DFT results

formula  space group  system  theory  remark  Voronoi atomic spin population ρ [electrons]
4H-SiC  -  (Si_C–Ti_Si) defect complex, 4H polytype, charge +3, spin 1/2, on the quasi-cubic site of C and the quasi-cubic site of Si, about Cs symmetry, nucleus: Si with 4 C at 1.88 to 1.91 Å, 5.08 Å from the atom with the most spin, mean of 2 alike  DD-PBE0 on HSE06 geometries  the ground state is unsure  0.013
monoclinic HfO2  P21/c  C on O's site next to W on Hf's site, charge -2, spin 1, on the O site with 4 Hf at a mean 2.20 Å, about C1 symmetry, nucleus: Hf with 6 O at 2.06 to 2.28 Å and 1 C at 2.17 Å, 3.24 Å from the atom with the most spin  r2SCAN on HSE06 geometries  -  0.037